{"formula": "Nb3Ir2In3", "sg": "P-62m", "case": "iridium-193 Mössbauer spectra", "xc": "r2SCAN", "isomer shift at Ir nuclei with respect to a metallic Ir absorber [mm/s]": 1.14}
{"formula": "SrCoIrP2", "sg": "I-4m2", "case": "193Ir Mössbauer spectrum", "xc": "r2SCAN", "isomer shift at Ir nuclei with respect to a metallic Ir absorber [mm/s]": 0.26}
{"formula": "K2IrTa3O12", "sg": "R-3m", "case": "iridium-193 Mössbauer spectra", "xc": "r2SCAN", "isomer shift at Ir nuclei with respect to a metallic Ir absorber [mm/s]": 1.38}
{"formula": "LaZrTiIr2", "sg": "I-4m2", "case": "iridium-193 Mössbauer spectra", "xc": "r2SCAN", "isomer shift at Ir nuclei with respect to a metallic Ir absorber [mm/s]": 2.68}
{"formula": "Ti2IrB2", "sg": "P4/mbm", "case": "iridium-193 Mössbauer spectra", "xc": "r2SCAN", "isomer shift at Ir nuclei with respect to a metallic Ir absorber [mm/s]": 1.28}
{"formula": "La3Ir2Zn9", "sg": "Immm", "case": "iridium-193 Mössbauer spectra", "xc": "r2SCAN", "isomer shift at Ir nuclei with respect to a metallic Ir absorber [mm/s]": 0.22}
{"formula": "HfRhIrAl", "sg": "I-4m2", "case": "iridium-193 Mössbauer spectra", "xc": "r2SCAN", "isomer shift at Ir nuclei with respect to a metallic Ir absorber [mm/s]": 0.56}
{"formula": "YIrGa3", "sg": "Pm-3m", "case": "iridium-193 Mössbauer spectra", "xc": "r2SCAN", "isomer shift at Ir nuclei with respect to a metallic Ir absorber [mm/s]": -0.38}
{"formula": "TiIrIn", "sg": "C2/m", "case": "193Ir Mössbauer spectrum", "xc": "r2SCAN", "isomer shift at Ir nuclei with respect to a metallic Ir absorber [mm/s]": 2.40}
{"formula": "Zr6IrN4", "sg": "Cmcm", "case": "iridium-193 Mössbauer spectra", "xc": "r2SCAN", "isomer shift at Ir nuclei with respect to a metallic Ir absorber [mm/s]": 2.37}
{"formula": "BaIrAs2", "sg": "Cmcm", "case": "193Ir Mössbauer spectrum", "xc": "r2SCAN", "isomer shift at Ir nuclei with respect to a metallic Ir absorber [mm/s]": 0.00}
{"formula": "La2NiIr2", "sg": "Immm", "case": "iridium-193 Mössbauer spectra", "xc": "r2SCAN", "isomer shift at Ir nuclei with respect to a metallic Ir absorber [mm/s]": 1.85}
{"formula": "Rh4Ir2Pt3", "sg": "C2/m", "case": "193Ir Mössbauer spectrum", "xc": "r2SCAN", "isomer shift at Ir nuclei with respect to a metallic Ir absorber [mm/s]": 0.07}
{"formula": "ZrIrPdSn", "sg": "F-43m", "case": "iridium-193 Mössbauer spectra", "xc": "r2SCAN", "isomer shift at Ir nuclei with respect to a metallic Ir absorber [mm/s]": 0.41, "QS(Ir) [mm/s]": 0.00}
{"formula": "Y3Mg3IrZn2", "sg": "P-62m", "case": "iridium-193 Mössbauer spectra", "xc": "r2SCAN", "isomer shift at Ir nuclei with respect to a metallic Ir absorber [mm/s]": 1.64}
{"formula": "TaMnIrAl", "sg": "F-43m", "case": "iridium-193 Mössbauer spectra", "xc": "r2SCAN", "isomer shift at Ir nuclei with respect to a metallic Ir absorber [mm/s]": 0.97, "QS(Ir) [mm/s]": 0.00}